With HSE06 hybrid DFT, we obtain for a Si dangling bond (backed by three Si, a centre of the Pb family) with added O near the interface of Si4O5N2 on Si(001) (0.9 Å into the Si from interface 1) (remark: one site in one model; the passivant also bonds to other atoms; its rebonding leaves an atom further out short of a bond) a net spin moment (charge state 0) of 1 μB, a length of the O atom's shortest bond, to Si (charge state 0) of 1.618 Å, an intrinsic atomic orbital (IAO) charge of the O atom (charge state 0) of -0.93 e and a largest Hirshfeld spin of one atom, on Si (charge state 0) of 0.52 μB.
Calculations on N3≡Si• + SH near the polar-face Si$_{3}$N$_{4}$/GaN interface (5.1 Å into the amorphous Si3N4 from interface 2, the N face, (000-1), of GaN against Si3N4) with HSE06 hybrid DFT (remark: one site in one model; the passivant also bonds to other atoms; its rebonding leaves an atom further out short of a bond; its depth differs with its charge) yield a net spin moment (charge state +2) of 0.00 μB.
With HSE06 hybrid DFT, we obtain for the H interstitial near the interfaces of a HfO$_{2}$/SiO$_{2}$/Si(110) gate stack (0.6 Å into the Si from interface 1, the upper (110) face of Si against SiO2, bonded to 1 Si at charge +1, bonded to 1 Si at charge -1) (remark: one site in one model) a net spin moment (charge state 0) of 1 μB, a length of the H atom's shortest bond, to Si (charge state 0) of 1.542 Å, an intrinsic atomic orbital (IAO) charge of the H atom (charge state 0) of -0.16 e and a largest Hirshfeld spin of one atom, on Si (charge state 0) of 0.22 μB.
With HSE06 hybrid DFT, we obtain for H interstitial in the interfacial region of amorphous Al$_{2}$O$_{3}$ on the ($\bar{2}$01) surface of β-Ga$_{2}$O$_{3}$ (0.2 Å into the β-Ga2O3 from interface 1, bonded to 1 O at charge +1, bonded to 3 Al at charge -1) (remark: one site in one model) a net spin moment (charge state +1) of 0.00 μB, a length of the H atom's shortest bond, to O (charge state +1) of 0.980 Å and an intrinsic atomic orbital (IAO) charge of the H atom (charge state +1) of 0.39 e.
With HSE06 hybrid DFT, we obtain for an O vacancy with added S near the interface of amorphous SiO2 on amorphous InGaZnO4 (6.4 Å into the amorphous InGaZnO4 from interface 1) (remark: one site in one model) a net spin moment (charge state +1) of 1 μB, a length of the S atom's shortest bond, to Ga (charge state +1) of 2.338 Å, an intrinsic atomic orbital (IAO) charge of the S atom (charge state +1) of -0.33 e and a largest Hirshfeld spin of one atom, on O (charge state +1) of 0.49 μB.
Calculations on one B atom on free-standing monolayer 1H-WSe2 with two Se vacancies, one in each face and as close as they can be (where it lands) with HSE06-D3(BJ) on r2SCAN+rVV10 geometries (remark: bonds of the sheet break open) yield a net spin moment of 1 μB and a theoretical gap between the filled and empty levels at Γ (in a periodic sheet of 79 atoms) of 0.69 eV.
With rev-vdW-DF2 on r2SCAN+rVV10 geometries, we obtain for one chlorine atom on suspended monolayer 1H-MoS$_{2}$ with a single top-side sulfur vacancy (at the transition state for passing through) (remark: bonds of the sheet break open; new bonds form within the sheet; the guest pulls one of the sheet's atoms from its place) a net spin moment of 1 μB.
Calculations on interstitial O near the interface of amorphous Al2O3 on amorphous In3GaZn2O8 (7.3 Å into the amorphous In3GaZn2O8 from interface 2, bonded to 1 In + 1 O + 1 Zn at charge +2, bonded to 2 In + 2 Zn at charge -2) with HSE06 hybrid DFT (remark: one site in one model) yield a net spin moment (charge state -2) of 0.00 μB, a length of the O atom's shortest bond, to Zn (charge state -2) of 1.922 Å and an intrinsic atomic orbital (IAO) charge of the O atom (charge state -2) of -1.08 e.
Calculations on a vacant Al site close to the coherent, pseudomorphic Al$_{0.25}$Ga$_{0.75}$N/GaN(0001) interface (1.0 Å into the Al0.25Ga0.75N from interface 2, the N face, (000-1), of GaN against Al0.25Ga0.75N, at a site bonded to 4 N) with HSE06 hybrid DFT (remark: one site in one model; the defect moves or rebonds away from this site) yield a net spin moment (charge state +4) of 1 μB, a shortest distance across the vacancy, N-N (charge state +4) of 1.43 Å and a largest Hirshfeld spin of one atom, on N (charge state +4) of 0.41 μB.
Calculations on a Si vacancy near the interface of SiO$_{2}$ on the polar faces of 4H-SiC (model 3) (0.6 Å into the 4H-SiC from interface 1, the Si face, (0001), of 4H-SiC against SiO2, at a site bonded to 3 C + 1 O) with HSE06 hybrid DFT (remark: one site in one model) yield a net spin moment (charge state -4) of 0.00 μB and a shortest distance across the vacancy, C-C (charge state -4) of 3.30 Å.
With HSE06 hybrid DFT, we obtain for interstitial O near the interface of SiO$_{2}$ on Si$_{0.75}$Ge$_{0.25}$(110) strained to Si (3.3 Å into the amorphous SiO2 from interface 1, bonded to 2 Si at charge 0, bonded to 2 Si at charge -2) (remark: one site in one model; its rebonding leaves an atom further out short of a bond) a net spin moment (charge state -1) of 1 μB, a length of the O atom's shortest bond, to Si (charge state -1) of 1.606 Å, an intrinsic atomic orbital (IAO) charge of the O atom (charge state -1) of -0.91 e and a largest Hirshfeld spin of one atom, on Si (charge state -1) of 0.52 μB.
With HSE06 hybrid DFT, we obtain for interstitial O near the interface of amorphous Al2O3 on amorphous InGa3Zn2O8 (0.2 Å into the amorphous Al2O3 from interface 1, bonded to 1 Ga + 1 O at charge +1, bonded to 2 Ga + 1 Zn at charge -2) (remark: one site in one model) a net spin moment (charge state +1) of 1 μB, a length of the O atom's shortest bond, to O (charge state +1) of 1.299 Å, an intrinsic atomic orbital (IAO) charge of the O atom (charge state +1) of -0.18 e and a largest Hirshfeld spin of one atom, on O (charge state +1) of 0.54 μB.